Computed values

formula	symmetry	system	method	result
Ge-I	-	nitrogen on a lattice site	DD-RSH-CAM	dNN(N–Ge) at q = 0 2.10 Å; Δr(N) from the lattice site, q = 0 0.00 Å; dNN(N–Ge) at q = -1 2.09 Å; Δr(N) from the lattice site, q = -1 0.02 Å
cristobalite-like GeSe₂	I4̄2d, #122	substitutional nitrogen on the selenium site	r2SCAN+rVV10	dNN(N–Ge) at q = 0 1.85 Å; Δr(N) from the lattice site, q = 0 0.65 Å